Calculated properties

- c-In₂O₃, N–Zn complex (N_O–Zn_In), charge +1, spin 1/2, on the In site with 6 O at a mean 2.19 Å, about C1 symmetry, nucleus: In with 5 O at 2.12 to 2.24 Å and 1 N at 2.29 Å, 2.29 Å from the atom with the most spin: hybrid DFT (HSE06) (remark: the sign means little, as η is near 1) NQCC of ¹¹⁵In -111 MHz, quadrupole asymmetry parameter 0.98